First-principles data

Task: estimate the r2SCAN+rVV10 result for C32H37BrO5 (P1).
Answer: closest C–H contact distance 1.08 Å, closest C–O contact distance 1.21 Å, nearest-neighbour C–C distance 1.33 Å and closest C–Br contact distance 1.90 Å

Task: estimate the r²SCAN result for rhombohedral Cu2RhBa (R3m, no. 160).
Answer: closest Rh–Cu contact distance 2.50 Å, nearest-neighbour Cu–Cu distance 2.51 Å and closest Ba–Rh contact distance 2.94 Å

Task: estimate the r²SCAN result for tetragonal Sn4VMg (I4/mcm, no. 140).
Answer: closest Mg–V contact distance 2.90 Å and closest V–Sn contact distance 2.91 Å

Q: What does r2SCAN+rVV10 give for rhombohedral ZnCs6Cl8 (R-3, no. 148)?
A: The closest Zn–Cl contact distance is 2.52 Å and the closest Cs–Cl contact distance is 3.36 Å.

Task: estimate the r2SCAN+rVV10 result for triclinic C3H6LiO7P (P-1, no. 2).
Answer: closest H–O contact distance 0.97 Å, closest H–C contact distance 1.08 Å, closest C–O contact distance 1.24 Å, nearest-neighbour C–C distance 1.33 Å, closest P–O contact distance 1.50 Å and closest Li–O contact distance 1.89 Å

Task: estimate the r2SCAN+rVV10 result for monoclinic HgAg2Br3Cl (Cm, no. 8).
Answer: closest Hg–Br contact distance 2.60 Å, closest Ag–Cl contact distance 2.68 Å and closest Ag–Br contact distance 2.72 Å

Task: estimate the r²SCAN result for orthorhombic Ga9Co2Sc3 (Immm, no. 71).
Answer: nearest-neighbour Ga–Ga distance 2.47 Å, closest Co–Ga contact distance 2.52 Å, closest Sc–Co contact distance 2.80 Å and closest Sc–Ga contact distance 2.93 Å

Q: What does r2SCAN+rVV10 give for C2H3F2NO (P21/c)?
A: The closest H–N contact distance is 1.02 Å, the closest C–H contact distance is 1.09 Å, the closest C–O contact distance is 1.24 Å and the closest C–F contact distance is 1.36 Å.

Task: estimate the r2SCAN+rVV10 result for RbKPtS2 (Imm2).
Answer: closest Pt–S contact distance 2.37 Å, closest K–S contact distance 3.29 Å and closest Rb–S contact distance 3.29 Å

Q: What does r2SCAN+U give for triclinic V3CoO8 (P1, no. 1)?
A: The closest V–O contact distance is 1.66 Å and the closest Co–O contact distance is 1.92 Å.

Task: estimate the r²SCAN result for monoclinic Cr2Na2SiS6 (C2/m, no. 12).
Answer: closest Si–S contact distance 2.30 Å, closest Cr–S contact distance 2.41 Å and closest Na–S contact distance 2.84 Å

Task: estimate the r²SCAN result for orthorhombic InB3O6 (Ibam, no. 72).
Answer: closest B–O contact distance 1.34 Å and closest In–O contact distance 2.31 Å